[r2SCAN+rVV10] BaCo2As2 (I4/mmm), (101) surface, 7.3 Å film (remark: doubtful: it includes the strain energy of another functional's geometry): γ_surf = 1.13 J/m2
[AM05] Cr2CO (P-6m2), (11-20) surface, 5.4 Å film (remark: doubtful: it includes the strain energy of another functional's geometry): γ_surf = 2.20 J/m2
[PET-OMat-S (machine-learned potential)] Hf1 N1 Nb1 O3 (P21), (1 0 0) surface, 9.9 Å thin film: γ_surf = 1.17 J/m2
[MEAM (force field)] Nb (Im-3m), (1 1 0) surface, 14.0 Å thin film: γ_surf = 2.27 J/m2 [lab value: Nb (Im-3m): mean surface energy 2.1 J/m² (high temperature, near melting point)]